crystal & case & theory & remark & result \\
\hline
the gas-phase protolysis Nb(OH)3F2 + H2O → Nb(OH)4F + HF & - & ωB97M-V//ωB97X-D3(BJ) & this method missed its lab check on transition metals' reaction enthalpies & H(products) − H(reactants) at 298 K 36.7 kJ/mol; Gibbs free energy change for the reaction at 100 °C and 1 bar 42.8 kJ/mol; Gibbs free energy change for the reaction at 200 °C and 1 bar 44.1 kJ/mol; Gibbs free energy change for the reaction at 300 °C and 1 bar 45.3 kJ/mol; Gibbs free energy change for the reaction at 400 °C and 1 bar 46.3 kJ/mol \\
the gas-phase abstraction Ni(acac)2 + NH2 → Ni(CH3C(O)CHC(CH2)O)(acac) + NH3 & acac: acetylacetonate & PBE0-D3(BJ)//ωB97X-D3(BJ) & the same calculation in ωB97M-V missed its lab check on transition metals' reaction enthalpies; a ground state's spin is unsure & H(products) − H(reactants) at 298 K -56.7 kJ/mol \\